DFT results

r2SCAN meta-GGA gives Ag$_{8}$P (I4/mmm) a mean interband ε2 from 800 to 2500 nm of 54.